Computed values

Task: estimate the hybrid DFT (HSE06) result for La2Pd2Si (space group Immm) (remark: doubtful: the average over energy may be far from the value at the Fermi level itself, and can even change the other way).
Answer: density of states within about 0.2 eV of the Fermi level 0.282 states/eV per atom

Task: estimate the hybrid DFT (HSE06) result for Hf4CN3 (space group P-3m1) (on the lattice of Nb4CN3).
Answer: density of states within about 0.2 eV of the Fermi level 0.204 states/eV per atom

Q: What does rVV10 give for Ti2Ge (space group I4/mmm)?
A: The density of states within about 0.2 eV of the Fermi level is 0.978 states/eV per atom.

Task: estimate the r2SCAN+SOC result for Nb3Mo3CuAl (space group R3).
Answer: density of states within about 0.2 eV of the Fermi level 1.021 states/eV per atom

Q: What does DFT (r2SCAN) give for VRuPtPd (space group Pmmm)?
A: The density of states within about 0.2 eV of the Fermi level is 0.919 states/eV per atom and the mean Fermi velocity is 3.165 10⁵ m/s.

Task: estimate the DFT (LDA) result for CrFe4Pd (space group F-43m).
Answer: density of states within about 0.2 eV of the Fermi level 2.247 states/eV per atom, spin polarisation near the Fermi level 28.58 % and largest spin moment on one atom 2.101 μB

Task: estimate the PBEsol+D3(BJ) result for Al2C (space group P63/mmc).
Answer: density of states within about 0.2 eV of the Fermi level 0.064 states/eV per atom

Task: estimate the DFT (r2SCAN) result for Sc3GeTe2 (space group Immm) (in the unit cell of Sc3SiTe2).
Answer: density of states within about 0.2 eV of the Fermi level 0.398 states/eV per atom

Task: estimate the DFT-PBEsol result for BaCa2LaIr (space group P4/mmm) (on the lattice of BaCa2LaNi).
Answer: density of states within about 0.2 eV of the Fermi level 0.815 states/eV per atom, Drude plasma energy (mean over directions) 2.905 eV, Drude plasma energy (in the basal plane) 3.000 eV, Drude plasma energy (along c) 2.704 eV, resistivity times mean free path, ρλ (mean over directions) 23.00 10⁻¹⁶ Ω m² and resistivity times mean free path, ρλ (in the basal plane) 21.48 10⁻¹⁶ Ω m²

Q: What does optB86b-vdW give for TiSnS3Se (space group Cm)?
A: The density of states within about 0.2 eV of the Fermi level is 0.214 states/eV per atom.

Q: What does DFT-PBEsol give for Ba2SbBr (space group P4/mmm) (in the unit cell of Sr2SbBr)?
A: The density of states within about 0.2 eV of the Fermi level is 0.159 states/eV per atom and the mean Fermi velocity is 3.900 10⁵ m/s.

Task: estimate the SCAN result for TiCuGaAl (space group Pmmm).
Answer: density of states within about 0.2 eV of the Fermi level 0.418 states/eV per atom and mean Fermi velocity 4.960 10⁵ m/s

Q: What does hybrid DFT (HSE06) give for Y3Ru2Au (space group P4/mmm) (uniaxial strain ∥ [100]: -1.5%)?
A: The density of states within about 0.2 eV of the Fermi level is 0.360 states/eV per atom.

Q: What does DFT (r2SCAN) give for SrCaRh4Sn4 (space group Cmmm) (uniaxial strain ∥ [001]: +3%)?
A: The density of states within about 0.2 eV of the Fermi level is 0.456 states/eV per atom, the energy relative to the unstrained cell is 7.242 meV/atom and the uniaxial stress, positive in tension is 2.788 GPa.

Q: What does HISS give for Zr3Ti3CoSe2 (space group P-62m)?
A: The density of states within about 0.2 eV of the Fermi level is 0.402 states/eV per atom.

Task: estimate the vdW-DF-cx result for Hf3ZrCN3 (space group Pm-3m) (+0.8% isotropic strain within the (110) plane).
Answer: density of states within about 0.2 eV of the Fermi level 0.283 states/eV per atom

Q: What does r2SCAN+SOC give for Co2CuAl (space group Fm-3m) (in the unit cell of Rh2CuAl)?
A: The density of states within about 0.2 eV of the Fermi level is 1.064 states/eV per atom, the largest spin moment on one atom is 1.418 μB and the largest orbital moment on one atom, in size is 0.094 μB.

Task: estimate the DFT-PBEsol result for NiAs-type SnCu (space group P63/mmc) (-1% isotropic strain within the (0001) plane).
Answer: density of states within about 0.2 eV of the Fermi level 0.326 states/eV per atom, mean Fermi velocity 11.52 10⁵ m/s, energy relative to the unstrained cell 2.090 meV/atom and mean in-plane stress, positive in tension -1.792 GPa

Task: estimate the DFT (LDA) result for ruthenium monosilicide (RuSi) (space group Pnma).
Answer: density of states within about 0.2 eV of the Fermi level 0.645 states/eV per atom

Q: What does hybrid DFT (HSE06) give for PtCoO2 (space group R-3m) (+1.5% isotropic strain within the (10-10) plane)?
A: The density of states within about 0.2 eV of the Fermi level is 0.061 states/eV per atom, the energy relative to the unstrained cell is 8.143 meV/atom and the mean in-plane stress, positive in tension is 8.568 GPa.

Task: estimate the DFT (r2SCAN) result for famatinite (Cu3SbS4) (ε_biax = +2.4% in the (100) plane, all other strains zero).
Answer: density of states within about 0.2 eV of the Fermi level 0.196 states/eV per atom, energy relative to the unstrained cell 10.93 meV/atom and mean in-plane stress, positive in tension 3.548 GPa

Task: estimate the HSE06+D3(BJ) result for tantalum disulfide (TaS2) (space group R-3m) (uniaxial strain ∥ [1-100]: -0.8%).
Answer: density of states within about 0.2 eV of the Fermi level 0.377 states/eV per atom, mean Fermi velocity 6.832 10⁵ m/s, energy relative to the unstrained cell 0.751 meV/atom and uniaxial stress, positive in tension -1.622 GPa

Task: estimate the PBEsol+SOC result for RuPt7 (space group Fm-3m).
Answer: density of states within about 0.2 eV of the Fermi level 1.569 states/eV per atom

Task: estimate the DFT (r2SCAN) result for Ti4InGeN2 (space group P-6m2).
Answer: density of states within about 0.2 eV of the Fermi level 0.522 states/eV per atom

Task: estimate the DFT (r2SCAN) result for YZr2Au (space group P4mm) (in the unit cell of YZr2Ni).
Answer: density of states within about 0.2 eV of the Fermi level 1.013 states/eV per atom, mean Fermi velocity 2.479 10⁵ m/s, Drude plasma energy (mean over directions) 3.471 eV, Drude plasma energy (in the basal plane) 3.621 eV, Drude plasma energy (along c) 3.150 eV and resistivity times mean free path, ρλ (mean over directions) 13.40 10⁻¹⁶ Ω m²

Q: What does r2SCAN+rVV10 give for NbPd2 (space group Immm)?
A: The density of states within about 0.2 eV of the Fermi level is 0.594 states/eV per atom and the mean Fermi velocity is 5.698 10⁵ m/s.

Q: What does r2SCAN+rVV10 give for PtPO2F6 (space group Cmmm)?
A: The density of states within about 0.2 eV of the Fermi level is 0.359 states/eV per atom, the spin polarisation near the Fermi level is -95.85 % and the largest spin moment on one atom is 0.392 μB.

Task: estimate the v2-sregTM result for PdAl (space group Pmmn).
Answer: density of states within about 0.2 eV of the Fermi level 0.467 states/eV per atom and mean Fermi velocity 6.523 10⁵ m/s

Task: estimate the DFT (LDA) result for CsCl-type iron monosilicide (ε_biax = +3% in the (001) plane, all other strains zero) (remark: doubtful).
Answer: density of states within about 0.2 eV of the Fermi level 0.384 states/eV per atom and mean Fermi velocity 1.811 10⁵ m/s

Q: What does LAK give for CaCo2Ge2 (space group I4/mmm)?
A: The density of states within about 0.2 eV of the Fermi level is 0.339 states/eV per atom.

Task: estimate the rSCAN result for Ba2CuAgC (space group P4/mmm).
Answer: density of states within about 0.2 eV of the Fermi level 0.434 states/eV per atom

Task: estimate the TPSS result for SrIn5 (space group P6/mmm) (+2.25% shear strain between [11-20] and [0001]).
Answer: density of states within about 0.2 eV of the Fermi level 0.492 states/eV per atom